Simulation summary

Formula	Symmetry	Case	Method	Work function Φ [eV]
(1 0 1)-oriented tetragonal YNi2Cu4 surface	I4/mmm	film thickness 11.3 Å	HSE06	4.45
(0 0 1)-oriented tetragonal Y2ZrSb3 surface	I4/mmm	film thickness 9.0 Å	r²SCAN	3.46